First-principles data

Formula & Symmetry & System & Theory & Remark & Result \\
\hline
Au₄GeSc₄Sn₃ & P4̄3m & - & r²SCAN & doubtful: the gap is so narrow that the bands may be inverted & directional harmonic mean hole mass ⟨1/mh*⟩⁻¹ 0.287 m_e \\
SSe₃W₂ & P3m1 & neutral V_Se (site 1 of 3), 24-atom supercell & DFT-LDA & - & calculated largest Eg near the Fermi energy 0.529 eV; calculated gap between the highest occupied and lowest unoccupied levels 0.529 eV \\